HSE06 gives TiMo5 (Cmmm) a bulk elastic modulus of 259 GPa.
SevenNet-0+D3(BJ) (machine-learned potential) gives Ba2BiNbO6 (C2/m) a bulk elastic modulus of 129 GPa.
r2SCAN predicts that La3In3ZrTe8 (R-3m) (with the lattice vectors of Y3In3ZrTe8) has a bulk elastic modulus of 30 GPa.
PET-MAD-S 1.6 (machine-learned potential) predicts that Ag3ZrF7 (R3m) has a bulk elastic modulus of 59 GPa.
rev-vdW-DF2 predicts that Al3Se2S (P3m1) has a bulk elastic modulus of 32 GPa.
PET-OMat-S (machine-learned potential) gives Zr2AgGa3 (R-3m) a bulk elastic modulus of 108 GPa.
PET-MAD-S 1.6+D3(BJ) (machine-learned potential) gives CsTlCu2I4 (I222) a bulk elastic modulus of 11 GPa.
PBEsol gives Ti5CuNi2 (P42/mmc) a bulk elastic modulus of 147 GPa.
N12 gives In2B2PSb3 (P-4m2) a bulk elastic modulus of 71 GPa.
MACE-MPA-0 (machine-learned potential) predicts that MnRuRhGe (F-43m) has a bulk elastic modulus of 233 GPa.
PET-OMAD-S (machine-learned potential) predicts that ordered Cs0.5K2.5Sb (P3m1) has a bulk elastic modulus of 12 GPa.
PET-OMAD-S+D3(BJ) (machine-learned potential) predicts that Al3B4P5As2 (Imm2) has a bulk elastic modulus of 119 GPa.